First-principles data

Formula & System & Method & Result \\
\hline
transition state of the gas-phase oxidative addition MoCp(CO)(NO) + H2 → MoH2Cp(CO)(NO) & quintet path, step 1 of 2 & ωB97X-D3(BJ) & breaking H–H bond length 0.77 angstrom; Mayer bond order of the H-H bond cleaved in the reaction 0.86; r(Mo–H) for the shorter of the bonds formed in the reaction 2.35 angstrom; Mayer bond order of the shorter Mo-H bond formed in the reaction 0.12; Mo–H distance for the longer bond formed in the reaction 2.38 angstrom; Mo-H Mayer index, longer of the reaction's new bonds 0.12 \\
intermediate of the gas-phase oxidative addition Rh(EtCp) + H2 → RhH2(EtCp) & triplet spin state, new bonds formed and old bonds not yet broken & ωB97X-D3(BJ) & breaking H–H bond length 0.87 angstrom; Mayer bond order of the H-H bond cleaved in the reaction 0.64; r(Rh–H) for the shorter of the bonds formed in the reaction 1.72 angstrom; Mayer bond order of the shorter Rh-H bond formed in the reaction 0.38; Rh–H distance for the longer bond formed in the reaction 1.73 angstrom; Rh-H Mayer index, longer of the reaction's new bonds 0.38 \\